Calculations on Cm3CdO4 (space group R-3m) with DFT (r2SCAN) yield a largest on-site spin moment of 6.560 μB. With MACE-MPA-0 (machine-learned potential), we obtain for ordered GaP0.5Sb0.5 (space group Pmc2_1) a volume per atom of 25.0 Å3/atom. Calculations on the (11-20) face of AlCrF6 (space group R-3) (7.4 Å thick layer) with hybrid DFT (HSE06) yield an average nearest-neighbor distance ⟨dNN⟩ of 1.768 Å, a slab thickness between the outermost nuclei of 7.954 Å and a smallest interatomic separation of 1.645 Å. Calculations on Cu2AgNi3O6 (space group C2/m) with DFT (r2SCAN) yield a density of states within about 0.4 eV of the Fermi energy of 0.370 states/eV per atom, a spin polarisation near the Fermi level of 93.25 %, a largest on-site spin moment of 1.102 μB and a CuNiO2–AgNiO2 mixing energy (R-3m endmembers as reference) of 8.951 meV/atom.